Calculated properties

## CoBi2O6 [P-31m], +0.8% [0001] uniaxial strain
DFT-HSE06 results
maximum atom-resolved spin moment: 2.758 μ_B

## Fe2Rh [Fd-3m]
HISS results
magnetic moment: 2.40 μB per atom

## HfNbMo [Imma]
DFT-r2SCAN results
atomic volume: 18.8 Å³/atom

## SrMgS2O8 [R-3], biaxial ε∥ = +1.5%, (0001) plane
DFT-HSE06 results
atomic volume: 12.2 Å³/atom